Calculations on aluminum monosulfide in R3̄m with r2SCAN+rVV10 shifted to the HSE06 gap yield an ordinary-ray index of refraction at a wavelength of 589 nm of 2.49 and a c-axis refractive index at 589 nm of 2.37.

With r2SCAN+U shifted to the HSE06 gap, we obtain for Cs₃WF₆ in P4/mnc an ordinary-ray index of refraction at a wavelength of 589 nm of 1.58 and a c-axis refractive index at 589 nm of 1.59.

With r2SCAN shifted to the HSE06 gap, we obtain for Na₂Cu₂ThSe₄ in C2/m an index of refraction at 589 nm for light polarized 35° from the c-axis of 2.70, an index of refraction along b at a wavelength of 589 nm of 2.92 and an index of refraction at 589 nm along a principal axis tilted 11° from a of 2.98.

With r2SCAN+U+rVV10 shifted to the HSE06 gap, we obtain for RbSrMnCl₅ in C2/c a refractive index (589 nm, nearly ⊥ bc plane) of 1.61, an index of refraction at 589 nm for light polarized 7° from the c-axis of 1.63 and an index of refraction along b at a wavelength of 589 nm of 1.63.

With r2SCAN+rVV10 shifted to the HSE06 gap, we obtain for C₈H₁₂CdN₆S₄ in P2₁/c an index of refraction along b at a wavelength of 589 nm of 1.75, an index of refraction at 589 nm along a principal axis tilted 44° from a of 1.86 and an index of refraction at 589 nm for light polarized 34° from the c-axis of 2.01.

Calculations on RbAg₂FeV₂O₈ in P3̄ with r2SCAN+U shifted to the HSE06 gap yield an ordinary-ray index of refraction at a wavelength of 589 nm of 2.24 and a c-axis refractive index at 589 nm of 2.29.

With r2SCAN+rVV10 shifted to the HSE06 gap, we obtain for C12H9NO3 in P-1 an index of refraction at 589 nm along a principal axis tilted 46° from a of 1.54, a 589 nm refractive index along an indicatrix axis inclined at 39° to b of 1.89 and an index of refraction at 589 nm for light polarized 44° from the c-axis of 2.67.

With r2SCAN+rVV10 shifted to the HSE06 gap, we obtain for MnInTiTe₃ in P2₁/m an index of refraction at 589 nm for light polarized 27° from the c-axis of 4.09, an index of refraction along b at a wavelength of 589 nm of 4.41 and an index of refraction at 589 nm along a principal axis tilted 41° from a of 4.59.

With r2SCAN shifted to the HSE06 gap, we obtain for Cs₃Pr(PO₄)₂ in P3̄m1 an ordinary-ray index of refraction at a wavelength of 589 nm of 1.69 and a c-axis refractive index at 589 nm of 1.67.

With r2SCAN shifted to the HSE06 gap, we obtain for RaGd₂F₈ in C2/m an index of refraction at 589 nm for light polarized 36° from the c-axis of 1.55, an index of refraction at 589 nm along a principal axis tilted 27° from a of 1.56 and an index of refraction along b at a wavelength of 589 nm of 1.57.

Calculations on Mg₃Hf₂ZrN₆ in C2/m with r2SCAN shifted to the HSE06 gap yield an index of refraction at 589 nm for light polarized perpendicular to the ab-plane of 2.63, a real part of the refractive index for E ∥ a at 589 nm of 2.87 and an index of refraction along b at a wavelength of 589 nm of 2.87.

With r2SCAN shifted to the HSE06 gap, we obtain for AcPuPO2 in Cmcm a real part of the refractive index for E ∥ a at 589 nm of 2.89, an index of refraction along b at a wavelength of 589 nm of 2.98 and a c-axis refractive index at 589 nm of 3.19.

Calculations on RbLi2(IO3)3 in P21/c with r2SCAN shifted to the HSE06 gap yield an index of refraction along b at a wavelength of 589 nm of 1.79, an index of refraction at 589 nm for light polarized 33° from the c-axis of 1.90 and an index of refraction at 589 nm along a principal axis tilted 12° from a of 1.91.

With r2SCAN+rVV10 shifted to the HSE06 gap, we obtain for K2MnCr2Se6 in C2/m a RI at 589 nm (close to the ab-plane normal) of 2.82, an index of refraction at 589 nm along a principal axis tilted 6° from a of 3.18 and an index of refraction along b at a wavelength of 589 nm of 3.30.

Calculations on RaPbBr₄ in P4/mmm with r2SCAN+rVV10 shifted to the HSE06 gap yield an ordinary-ray index of refraction at a wavelength of 589 nm of 2.09 and a c-axis refractive index at 589 nm of 2.07.

Calculations on C22H13F in P21 with r2SCAN+rVV10 shifted to the HSE06 gap yield an index of refraction at 589 nm for light polarized 25° from the c-axis of 1.97, an index of refraction along b at a wavelength of 589 nm of 2.07 and an index of refraction at 589 nm along a principal axis tilted 40° from a of 2.46.